CaMgCu4(211) slab (F-43m)
functional: DFT (r2SCAN)
E_surf: 1.2 J m⁻²

AgMg2GaTe4 (I-42m)
functional: hybrid DFT (HSE06)
computed band-gap energy: 2.1 eV

clausthalite (PbSe), Mg(i) center
functional: a hydrogen-like model (on r2SCAN+rVV10's band mass)
remark: a hydrogen-like estimate
donor ionization energy: 0.00 eV
depth of the deepest CTL from the closest band edge: 0.00 eV

BiSb2Te3 (P-3m1)
functional: r2SCAN+rVV10
average volume per atom: 33 Å3/atom

Y2Ti3O9 (Pnma)
functional: TASK
computed band-gap energy: 3.1 eV

Cs2CaSe2 (Ibam)
functional: r2SCAN+rVV10
rigidity modulus: 5 GPa
tensile modulus: 14 GPa

Y2SnSb (Cmcm), (010) surface
functional: r2SCAN+rVV10
E_surf: 0.8 J m⁻²

Zn4TeS3 (P-43m)
functional: r2SCAN+rVV10
average volume per atom: 21 Å3/atom

VCoSi (Pnma)
functional: DFT (r2SCAN)
largest local moment: 1.05 Bohr magnetons
saturation magnetization: 0.00 T
E(lowest non-FM order) − E(FM): -29 meV per magnetic atom

La3Ni2Cu3 (Cmcm)
functional: DFT (r2SCAN)
D_calc: 7.20 g/cm³
energy relative to the most stable decomposition products: 4 meV per atom
cohesion energy: 4.32 eV/atom
D(EF): 0.63 per eV per atom

CdC4N2H14Cl4 (P21/c)
functional: r2SCAN+D4
total magnetic moment per atom: 0.0 Bohr magnetons per atom

Hg2Cd2ZnTe5(22-3) slab (C2)
functional: r2SCAN+rVV10
E_surf: 0.3 J m⁻²

Cu2In2SeS3 (C2)
functional: the study of doping limits (r2SCAN+rVV10, against HSE06's band edges)
n-type doping limit below the conduction band minimum: -0.19 eV
VBM-referenced Fermi energy at the hole-doping limit: -0.20 eV

La2MgNi2 (P4/mbm)
functional: DFT (r2SCAN)
formation enthalpy: -0.2 eV/atom

Li4Ba3As4 (Immm)
functional: r2SCAN+rVV10
rigidity modulus: 29 GPa
tensile modulus: 70 GPa

BiZn2VO6 (P-1), gap: HSE06, wavelength: 589, thickness: 500
functional: r2SCAN with spin-orbit coupling, by independent particles and with the shift to HSE06's gap, at long wavelengths
n(0) (IPA, with SOC): 2.15
static-limit birefringence Δn(0) at the independent-particle level (SOC included): 0.058

LaSbS3 (P21/c)
functional: HSE06+D3
remark: relaxed again to an a axis 7% shorter than its try's
K_HSE06: 42 GPa
G_HSE06: 23 GPa
modulus of elasticity (HSE06): 59 GPa

Ho2Nb3Si4 (Pnma), (010) surface
functional: RPBE
RPBE-calculated nitrogen adsorption energy ΔE_N*: -0.90 eV
energy of adsorption of NH (GGA-RPBE): -0.68 eV
N adsorption energy minus NH adsorption energy (RPBE): -0.22 eV

Mn5Fe (C2/m)
functional: DFT (r2SCAN)
total magnetic moment per atom: 0.0 Bohr magnetons per atom

Lu2MgTe4 (Fd-3m)
functional: hybrid DFT (HSE06)
computed band-gap energy: 1.4 eV

Tb2CuGe4O12 (P-1)
functional: hybrid DFT (HSE06)
remark: 4f moments left out; the magnetic order is undecided
total magnetic moment per atom: 0.0 Bohr magnetons per atom

Ba3Ti2O7 (Fmm2)
functional: DFT (r2SCAN)
energy gain upon hole self-trapping: 0.47 eV
single-particle level of the hole polaron measured from the VBM: 1.36 eV

corundum-type Mg4Ta2O9
functional: evGW0 from r2SCAN
minimum direct band gap (evGW0): 7.30 eV

Sr16Cu7NiO28 (P1)
functional: r2SCAN+U
formation enthalpy: -2.2 eV/atom

Hf2TaGe2 (P4/mbm)
functional: DFT (r2SCAN)
total magnetic moment per atom: 0.0 Bohr magnetons per atom

Ag2GeO3 (P212121)
functional: DD-r2SCANH with spin-orbit coupling
smallest vertical gap relative to the band gap Eg, both from DD-r2SCANH: 0.02 eV

ilmenite-type LiAsO3
functional: hybrid DFT (HSE06)
computed Eg (direct): 6.06 eV
computed band gap in the presence of spin-orbit coupling: 5.85 eV

Tl3NbSe4 (I-43m)
functional: r2SCAN+rVV10
computed band-gap energy: 2.2 eV

Mn2C (Pnnm)
functional: DFT (r2SCAN)
formation enthalpy: -0.1 eV/atom

Cu2MgSiSe3S (Pmn21)
functional: r2SCAN+rVV10
area-weighted mean surface energy from the Wulff construction: 0.48 J m⁻²
percentage of total facet area from the dominant form in the equilibrium morphology: 32 %
Wulff shape flatness: 1.53

SrAu11Ga (C2/m)
functional: DFT (r2SCAN)
formation enthalpy: -0.3 eV/atom

KScO2 (R-3m)
functional: r2SCAN+rVV10
average volume per atom: 14 Å3/atom